Computed values

Ag2Al2Te3Se in C2
functional: r²SCAN
high-frequency dielectric constant ε∞ (r2SCAN): 7.27

SnMgAsP in No. 24
functional: r²SCAN
high-frequency dielectric constant ε∞ (r2SCAN): 8.83

CuAu-ordered Ga0.5Al0.5As
functional: r²SCAN
high-frequency dielectric constant ε∞ (r2SCAN): 9.73

Cu3CsS2 in No. 164
functional: r²SCAN
high-frequency dielectric constant ε∞ (r2SCAN): 4.78

Be2MgAs2 in No. 164
functional: r²SCAN
high-frequency dielectric constant ε∞ (r2SCAN): 9.38

full-Heusler TiFe2Si
functional: r²SCAN
high-frequency dielectric constant ε∞ (r2SCAN): 25.49

zabuyelite (dilithium carbonate) in No. 15
functional: r²SCAN
high-frequency dielectric constant ε∞ (r2SCAN): 2.33

GaLaBaO4 in No. 19
functional: r²SCAN
high-frequency dielectric constant ε∞ (r2SCAN): 4.05

CuAg2NaTe2 in No. 12
functional: r²SCAN
high-frequency dielectric constant ε∞ (r2SCAN): 10.43

SnIn2MgN4 in No. 82
functional: r²SCAN
high-frequency dielectric constant ε∞ (r2SCAN): 7.07

stannite CZSiS in No. 121
functional: r²SCAN
high-frequency dielectric constant ε∞ (r2SCAN): 6.77

Zr4Sr3BaO12 in No. 6
functional: r²SCAN
high-frequency dielectric constant ε∞ (r2SCAN): 4.31

AlYGeO5 in No. 55
functional: r²SCAN
high-frequency dielectric constant ε∞ (r2SCAN): 3.61

RbAg3Te2 in C2/m
functional: r²SCAN
high-frequency dielectric constant ε∞ (r2SCAN): 7.95

scheelite-type LuVO4 in I41/a
functional: r²SCAN
high-frequency dielectric constant ε∞ (r2SCAN): 4.84

In2Ag2GeS6 in No. 9
functional: r²SCAN
high-frequency dielectric constant ε∞ (r2SCAN): 6.00